DFT results

| formula | space group | system | method | remark | result | experiment |
|---|---|---|---|---|---|---|
| RbAuSe2 | Pmmm | - | HSEsol | - | net magnetization 0.00 μ_B/atom | - |
| P4O2S6 | C2/c, #15 | - | r2SCAN+D4 | - | theoretical band gap E_g 2.76 eV | - |
| Zr7Ta3N5 | P4mm, #99 | - | r²SCAN | - | theoretical density 9.34 g/cm^3; energy relative to the most stable decomposition products 61 meV atom⁻¹; cohesive energy (E_coh) 7.12 eV atom⁻¹; total DOS at the Fermi energy 0.55 per eV per atom | - |
| Cs5AgTe2Se | Cccm, #66 | - | r²SCAN | - | E_f -1.03 eV atom⁻¹ | - |
| NaGa2AlF6 | Fm-3m, #225 | - | r²SCAN | - | theoretical band gap E_g 4.34 eV | - |
| CaFeAlTe4 | P3m1, #156 | - | GGA-PBE | - | theoretical density 4.41 g/cm^3; energy relative to the most stable decomposition products 194 meV atom⁻¹; cohesive energy (E_coh) 3.34 eV atom⁻¹ | - |
| delafossite AgCoO2 | R-3m, #166 | - | GGA-PBE | - | theoretical density 7.34 g/cm^3; energy relative to the most stable decomposition products -68 meV atom⁻¹; cohesive energy (E_coh) 4.22 eV atom⁻¹ | - |
| LuRhPb | P-62m, #189 | - | r²SCAN | - | theoretical density 12.85 g/cm^3; energy relative to the most stable decomposition products -21 meV atom⁻¹; cohesive energy (E_coh) 4.90 eV atom⁻¹; total DOS at the Fermi energy 0.56 per eV per atom | - |
| CsHgAs | Cmcm, #63 | - | GGA-PBE | - | E_f -0.35 eV atom⁻¹ | - |
| Tl2WCl6 | I4/mmm, #139 | - | r2SCAN+rVV10 | - | mean atomic volume 25.9 Å³ per atom | - |
| CeMg8Zn | C2/m, #12 | - | r²SCAN | - | E_f -0.01 eV atom⁻¹ | - |
| Ca2PdBr2 | P-3m1, #164 | - | optB86b-vdW | the crystal is unstable | energy of decomposition with release of solid Br 2.22 eV per Br atom | - |
| Ba2GdNbO6 | I4/m | - | GGA-PBE | - | theoretical density 6.60 g/cm^3; energy relative to the most stable decomposition products -27 meV atom⁻¹; cohesive energy (E_coh) 6.38 eV atom⁻¹ | - |
| Sr2IrSi5 | Amm2 | - | r²SCAN | - | E_f -0.55 eV atom⁻¹ | - |
| FeSb2O6 | Immm, #71 | - | r2SCAN+U | - | compression modulus 181 GPa | - |
| alpha-SnS | - | - | GGA-PBE | - | theoretical density 4.88 g/cm^3; energy relative to the most stable decomposition products -116 meV atom⁻¹; cohesive energy (E_coh) 3.57 eV atom⁻¹ | density = 5.08 g/cm³ (orthorhombic), cohesive energy = 682 kJ/mol (heats of formation) |
| orthorhombic LiMnO2 | - | - | HSE06 | - | theoretical minimum direct energy gap 3.56 eV; theoretical density 4.25 g/cm^3 | density = 4.2 g/cm³ (orthorhombic) |
| KHoW2O8 | C2/c, #15 | - | HSE06 | - | mean atomic volume 13.1 Å³ per atom | - |
| YNi4Si2 | P42/mnm, #136 | - | r²SCAN | - | net magnetization 0.00 μ_B/atom | - |
| Li4SnTeI4 | P4/nmm, #129 | spin-unpolarized | r2SCAN+rVV10 | - | theoretical density 4.57 g/cm^3; cohesive energy (E_coh) 2.95 eV atom⁻¹ | - |
| Mn3Ru3SiAs2 | P-62m | - | r²SCAN | - | mean atomic volume 14.3 Å³ per atom | - |
| La2MgCoO6 | R-3 | - | r2SCAN+U | - | net magnetization 0.00 μ_B/atom | - |
| HoScO2Cl2 | P21/m, #11 | - | r2SCAN+rVV10 | - | mean atomic volume 19.1 Å³ per atom | - |
| ScV2Mn6Ge4 | P6/mmm, #191 | - | r²SCAN | - | mean atomic volume 14.2 Å³ per atom | - |